Computed values

Within r²SCAN, ZnPt2Ba3 (#62) is found to have a formation energy per atom of -0.70 eV per atom.
Within r²SCAN, the (001) surface of Hf4NbN5 (I4/m) is found to have a workfunction of 2.29 eV.